HSE06 on r²SCAN geometries gives an O atom (bonded to 1 In and 2 Ga; 2.93 Å from the defect) at an O vacancy holding one H (charge -1; as H on metal; the missing O was bonded to 2 In and 1 Ga; nearest metals Ga at 1.6 Å, In at 2.1 Å, In at 2.7 Å, Ga at 3.5 Å and Ga at 3.6 Å) in a-InGaZnO4 model prepared by cooling at 270 K/ps (remark: such values missed their lab check; a learned potential made the glass; it may ionize in a larger cell; metals trap two of the electrons, and in HSE06 such forms are almost never as stable as charge +1) an electric quadrupole coupling constant C_Q of the O-17 nucleus of 6.18 MHz.
PBEsol ΔSCF on r²SCAN geometries predicts that the F-As pair (F_i–As_Si) in α-quartz silicon(IV) oxide (charge 0, atom: As with 4 O at 1.71 to 1.76 Å and 1 F at 1.77 Å, part of the defect) (remark: such values missed their lab check) has an As 3d core-level binding energy shift relative to substitutional As on the Si site in charge state +1 of -1.63 eV.
hybrid DFT (HSE06) predicts that substitutional Na on the Ga site in wurtzite gallium mononitride [#186] (using elemental reference phases for the atomic chemical potentials) (remark: not checked against measurements) has a formation energy with the Fermi level at midgap of 4.62 eV, a defect charge state q (EF at midgap) of -2 e, a defect formation energy of the +1 charge state for EF at the valence band edge of 5.25 eV, a defect formation energy of the 0 charge state for EF at the valence band edge of 5.82 eV, a defect formation energy of the -1 charge state for EF at the valence band edge of 6.66 eV and a defect formation energy of the -2 charge state for EF at the valence band edge of 7.83 eV.
r²SCAN+rVV10 gives La-substituted Al0.83Sc0.17N in the zinc blende structure, with a La cation site fraction of 2.08% (relaxed lattice parameters and positions (zero stress), one Al39Sc8LaN48 SQS, no configurational averaging) an effective coordination number of N of 3.8 and a mean interatomic distance from N to its bonded neighbors of 1.924 Å.